First-principles data

amorphous InGaZnO4, Zn atom (bonded to 4 O; 2.95 Å from the defect) at an O vacancy (charge +2; the missing O was bonded to 1 In, 1 Ga and 1 Zn; nearest metals In at 2.1 Å, Zn at 2.2 Å, Ga at 2.4 Å, Zn at 2.9 Å and Zn at 3.0 Å) | r2SCAN (remark: such values missed their lab check; a learned potential made the glass) | quadrupole coupling C_Q of ⁶⁷Zn 22.8 MHz | field-gradient asymmetry η 0.76